DFT results

At the r2SCAN molecular dynamics level, the recoil ejection of H from the surface of Si(111), with one H on each top Si atom, then modified (added HF: 0.9 per nm²) (kick along the outward normal to the H atom, which has 1 H-Si bond to the surface and lies 0.69 Å below the highest atom, 1.15 nm² cell at 0 K) (remark: this method missed its lab check on differences between elements' cohesive energies) shows a threshold recoil energy of 3.55 eV and a ratio of the threshold recoil energy to the frozen-atom removal energy of 1.03.
At the r2SCAN molecular dynamics level, the recoil ejection of O from the surface of initially clean Al(100) surface with O at a coverage of 3.1 × 10¹⁴ cm⁻² (outward normal impulse on an outermost oxygen atom bound to the surface via 3 aluminum neighbors, 1.27 nm² simulation cell at 0 K) (remark: this method missed its lab check on differences between elements' cohesive energies) shows a threshold recoil energy of 9.86 eV and a ratio of the threshold recoil energy to the frozen-atom removal energy of 1.24.
At the r2SCAN molecular dynamics level, the recoil ejection of HfF from the surface of (1̄11) surface of monoclinic HfO₂, originally clean, then F-substituted (O replaced by 2 F, 1.5 per nm²) (kick along the outward normal to the entire HfF group with the ligands it shares with neighbours, 6 Hf–O and 1 F–Hf surface bonds, Hf 1.93 Å beneath the top atom, cell area 1.31 nm², 0 K) (remark: not checked against measurements; it passes close to another atom; the threshold for a recoil of one of its atoms alone could be quite different) shows a threshold recoil energy (at which the Hf leaves as HfF2O2) of 24.7 eV.
At the r2SCAN molecular dynamics level, the recoil ejection of MoCl from the surface of initially bare Mo(110), then modified (added Cl: 3.6 per nm²) (kick along the outward normal to the group MoCl as a whole with ligands that it shared with its neighbours, which has 10 Mo-Mo and 2 Cl-Mo bonds to the surface and whose Mo lies 1.92 Å below the highest atom, 0.84 nm² cell at 0 K) (remark: this method missed its lab check on differences between elements' cohesive energies; the threshold for a recoil of one of its atoms alone could be quite different) shows a threshold recoil energy of 9.12 eV and a ratio of the threshold recoil energy to the frozen-atom removal energy of 1.07.
At the r2SCAN molecular dynamics level, the recoil ejection of AlF3 from the surface of fluorinated α-Al2O3(0001), with 15.3 bridging F per nm² (kick along the outward normal to the group AlF3 as a whole with ligands that it shared with its neighbours, which has 3 Al-O and 3 F-Al bonds to the surface and whose Al lies 0.84 Å below the highest atom, 1.37 nm² cell at 0 K) (remark: not checked against measurements; may be off, as the trajectory didn't conserve energy well; the threshold for a recoil of one of its atoms alone could be quite different) shows a threshold recoil energy of 6.40 eV and a ratio of the threshold recoil energy to the frozen-atom removal energy of 0.70.